crystal  symmetry  method  average distance from the Hf site to the atoms in its nearest-neighbour shell [Å]
ZrHf2O6  Cm, No. 8  DFT (r2SCAN)  2.040